crystal; space group; case; method; result; experimental value
cubic lead telluride; Fm-3m, no. 225; at p = 4 GPa; GFN1-xTB (tight binding); bulk modulus 113 GPa; PbTe (6-coordinated, Fm-3m) at ambient pressure: bulk modulus 38.9 GPa
tetragonal Ga2AlAs3; I-4m2, no. 119; -; PBE0@PBE; theoretical lowest direct band-gap energy E_dir 1.925 eV; -
rhombohedral MgB2TiO6; R-3, no. 148; -; DFT (PBE); bulk modulus 141 GPa; -
CuBe4As3; P-6m2; -; PET-OMat-S (machine-learned potential); ΔEf 0.37 eV atom⁻¹; -